DFT results

Formula  Symmetry  Functional  Remark  Specific surface energy [J/m^2]
magnesium tetraphosphide (111)  P2$_1$/c, no. 14  r²SCAN  may be polar  0.82
rocksalt scandium(III) nitride (100)  -  r²SCAN  -  1.36
fluorophenol (110)  P2$_1$, no. 4  r²SCAN+rVV10  -  0.17
Cu$_3$NiCr$_8$S$_{16}$ (10-14)  R3m, no. 160  r²SCAN  -  0.74